DFT results

At the LDA level, Mo2CoNi (I4/mmm) shows a mean atomic volume of 12.3 Å³ per atom.